Simulation summary

1. Cd3ZnS4 (P-43m): DFT-r2SCAN nearest neighbours (Zn–S) 2.36 Å, nearest neighbours (Cd–S) 2.54 Å
2. tetragonal BaMgBiF (P4/nmm, No. 129), vacant F site, in the growth limit that most favours this defect: r²SCAN+rVV10 with HSE06 band edges formation energy with Fermi level at valence band top (charge +1) -0.41 eV, formation energy with Fermi level at valence band top (charge 0) 0.60 eV
3. triclinic C5H5CoN5O3 (010) surface (P-1, No. 2), outermost layer N, subsurface H, from the bulk band edges: r²SCAN+rVV10 electron affinity 4.61 eV
4. cubic AlAs (F-43m, No. 216), K interstitial migration, zinc-blende, singly positive: DFT-r2SCAN migration barrier (in all three dimensions) 1.23 eV
5. hexagonal WS2 (P-6m2, No. 187), Nb at the W position, crystallographic site 1a located at 0, 0, 0: r²SCAN+rVV10 with HSE06 band edges (remark: further charges may be stable) transition level above valence band (0/-1) 0.12 eV, transition level below conduction band (0/-1) 1.56 eV
6. tetragonal YbMn4Al8 (110) surface (I4/mmm, No. 139), outermost layer half a plane of Mn, subsurface 2 Al: DFT-r2SCAN moment within spheres of topmost atoms (Mn) 3.87 μB
7. Pb6B10O21 (P-1), O vacancy, site 2i at 0.35 0.42 0.2, in the growth that favours it most: r²SCAN with HSE06 band edges (remark: further charges may be stable) formation energy with Fermi level at valence band top (charge +2) -2.81 eV, formation energy with Fermi level at valence band top (charge 0) 3.30 eV
8. monoclinic Ga2S3, Ga interstitial: r²SCAN with HSE06 band edges (remark: further charges may be stable) transition level above valence band (-1/-3) 2.94 eV, transition level below conduction band (-1/-3) 0.00 eV
9. YTi2O5 (Pmmn), (111) surface, ending in O over O, O and TiO, from the bulk band edges: DFT-r2SCAN electron affinity 2.89 eV
10. monoclinic La6SiSe2S3 (001) surface (C2/m, No. 12), outermost layer La, subsurface S: r²SCAN+rVV10 work function 2.68 eV
11. rhombohedral Sr6Ga5N (0001) surface (R-3c, No. 167), outermost layer 3 Ga, subsurface 3 Sr: DFT-r2SCAN work function 4.82 eV
12. cubic Ti6PdSb (111) surface (Pm-3, No. 200), outermost layer half a plane of Sb, subsurface 3 Ti: DFT-r2SCAN outer atoms move out from slab middle (Sb) 0.05 Å
13. triclinic K5Na3Mo4O16 (P1, No. 1), H interstitial: r²SCAN with HSE06 band edges transition level above valence band (+1/-1) 4.36 eV, transition level below conduction band (+1/-1) 1.52 eV
14. monoclinic Sc3Se4 (201) surface (C2/m, No. 12), outermost layer Se, subsurface Sc: DFT-r2SCAN surface energy 0.50 J/m2
15. tetragonal In2AlSb3 (116) surface (I-4m2, No. 119), outermost layer In2AlSb3, subsurface In2AlSb3, from the bulk band edges: DFT-HSE06 electron affinity 3.96 eV
16. monoclinic InGaZnO4 (P2/m, No. 10), Ag interstitial migration, ordered crystalline, doubly positive, unpaired electrons: 1: DFT-HSE06 (remark: In r2SCAN a form with the displaced host atom further from the guest, or the host further rearranged, lies up to 0.2 eV below the lowest compact form) migration barrier (along [0 1 0]) 0.76 eV